Computed values

## a-HfO2 with an OH site density of 6.7 sites/nm², reaction [C6H6N]* + Hf(OiPr)4 → OiPr* + [C6H6N]Hf(OiPr)3 (Hf(OiPr)4 = tetraisopropoxohafnium) at a full inhibitor layer of aniline (bound by aniline + OH* → C6H6N* + H2O; 4.2 per nm²), less one molecule per cell,, supercell area 1.19 nm², p_gas = 10 Pa
transition-state theory on HSE06-D3(BJ)//r2SCAN+rVV10 results
remark: not checked against measurements; crowded by its periodic images; from a constrained structure, not a true saddle; one patch of a glass that a learned potential made; with estimated vibrations
Arrhenius activation energy of the surface reaction starting from the adsorbed state at 250 °C: 0.72 eV
log10 k_fwd (k_fwd in s⁻¹, adsorbed reactant) at 250 °C: 2.2